crystal; symmetry; method; computed widest gap in the density of states around E_F [eV]; computed ε(lowest unoccupied) − ε(highest occupied) [eV]
Ca6S5; C2/m; HSE06; 2.285; 0.938